DFT results

hexagonal Cr2AlC(0001) deposited on cubic HfO2(111) by r2SCAN+rVV10 (remark: this method failed a lab check: work of separation) -> work of separation 2.11 J/m²
Pnma MoO3(100) on R-3m YOF(0001) by r2SCAN+rVV10 -> work of separation 0.17 J/m², shortest distance across 2.49 Å, interface dipole 0.00 eV
Pnma SrTa2O6(100) on Pm-3m LaAlO3(110) by r2SCAN+rVV10 -> work of separation 3.11 J/m², shortest distance across 1.93 Å, interface dipole -0.73 eV
Pnma La2TiO5(001) on Fm-3m CaF2(110) by r2SCAN+rVV10 -> work of separation 1.62 J/m², shortest distance across 2.07 Å, interface dipole -0.05 eV
orthorhombic AlTaO4(010) deposited on tetragonal HgCdTe2(001) [zincblende (100)] by r2SCAN+rVV10 -> work of separation 0.47 J/m², shortest distance across 2.60 Å, interface dipole 0.71 eV
Pm-3m TiIr3(100) on F-43m TiPtSn(100) by r2SCAN+rVV10 (remark: this method failed a lab check: work of separation) -> work of separation 3.85 J/m²
P6422 TaSi2(10-10) on Cmc21 Ag2GeS3(100) by r2SCAN+rVV10 (remark: this method failed a lab check: work of separation) -> work of separation 1.60 J/m²
R-3m Ba3Nb2O8(0001) on Fm-3m CdF2(111) by r2SCAN+rVV10 -> work of separation 0.63 J/m², shortest distance across 2.21 Å, interface dipole -2.56 eV
Bi(0001) on ZnO(11−20) (wurtzite structure) by r2SCAN+rVV10 (remark: this method failed a lab check: a work of adhesion's change between two substrates) -> work of separation 0.57 J/m², work of adhesion (at most twice the metal's surface energy) 0.57 J/m²
Pm-3m Ti3InN(100) on I4/mcm Ni2B(110) by r2SCAN+rVV10 -> work of separation 4.05 J/m², shortest distance across 1.99 Å, contact potential -1.10 eV
rhombohedral GeSb2Te4(0001) deposited on cubic LaP(100) by r2SCAN+rVV10 -> work of separation 0.49 J/m², shortest distance across 3.32 Å, interface dipole 0.46 eV
tetragonal BaO2(001) deposited on cubic InP(100) by r2SCAN+rVV10 -> work of separation 0.48 J/m², shortest distance across 2.43 Å, interface dipole -0.98 eV
Mo(110) on top of N-ended tungsten carbide-structured TaN(0001) by r2SCAN+rVV10 -> work of separation 5.81 J/m², work of adhesion (at most twice the metal's surface energy) 5.81 J/m², contact angle 44 degrees, spacing 1.49 Å
Pnnm CaCl2(010) on P-3m1 MgI2(0001) by r2SCAN+rVV10 -> work of separation 0.12 J/m², shortest distance across 3.63 Å, interface dipole 0.34 eV
R-3m HgIn(01-12) on I4/mcm Ta5Si3(110) by r2SCAN+rVV10 -> work of separation 2.49 J/m², shortest distance across 2.66 Å, contact potential -0.24 eV
antiferroelectric PbZrO3(011) deposited on trigonal PtS2(0001) by r2SCAN+rVV10 -> work of separation 0.32 J/m², shortest distance across 2.55 Å, interface dipole -0.31 eV
P4/mmm BaNb7O9(001) on P63/mmc Be(0001) by r2SCAN+rVV10 -> work of separation 1.27 J/m², shortest distance across 3.25 Å, contact potential -4.47 eV
cubic PtSn2(111) deposited on hexagonal Hf(0001) by r2SCAN+rVV10 -> work of separation 2.80 J/m², shortest distance across 2.70 Å, contact potential -0.33 eV
tetragonal CuInS2(110) deposited on cubic AlP(110) by r2SCAN+rVV10 -> work of separation 1.87 J/m², shortest distance across 2.24 Å, interface dipole -0.09 eV
P213 RuSi(110) on F-43m BP(110) by r2SCAN+rVV10 -> work of separation 2.53 J/m², shortest distance across 1.99 Å, interface dipole 0.32 eV
CuZn(110) on top of MoSi2(110) by r2SCAN+rVV10 -> work of separation 2.95 J/m², work of adhesion (at most twice the metal's surface energy) 2.95 J/m², contact angle 34 degrees, spacing 2.15 Å
face-centered cubic Au(111) deposited on cubic Pd3Sn(111) by r2SCAN+rVV10 -> work of separation 2.54 J/m², shortest distance across 2.86 Å, contact potential 0.65 eV
P-3m1 Mg3Nb6O11(01-12) on Pm-3m CsAu(110) by r2SCAN+rVV10 -> work of separation 1.02 J/m², shortest distance across 2.74 Å, interface dipole 0.95 eV
layered hexagonal MgMoN2(0001) deposited on orthorhombic LiB3O5(100) by r2SCAN+rVV10 -> work of separation 1.90 J/m², shortest distance across 1.40 Å, interface dipole 0.25 eV